Simulation summary

Compound	System	Theory	Remark	Integrated IR absorption intensity per cell, polarised along the surface normal [km/mol]
α-cristobalite SiO2(101) surface with 4.9 single silanol groups per nm²	band of the O-H stretch of weakly hydrogen-bonded OH bonded to Si (2 modes per cell) at the reacting site before the step O-Ru(C5H5)* + HCOOH → O-Ru(O2CH)* + CpH (earlier: RuCp2 binds at O-H and loses Cp as CpH), 1.6 nm² cell	PBEsol	not checked against measurements	12